Simulation summary

| compound | space group | theory | σ_abs/V for a small spherical nanoparticle in water at λ = 400–700 nm [μm²/μm³] | σ_abs/V for a small spherical nanoparticle in water at λ = 700–1350 nm [μm²/μm³] |
|---|---|---|---|---|
| Ga3RuCa3 | C2/m | r²SCAN | 24 | 7.1 |